TiV2Ir (P42/mmc), neutral Ti vacancy, 32-atom cell
functional: PBEsol
DOS within ~0.4 eV of EF: 0.879 states/eV per atom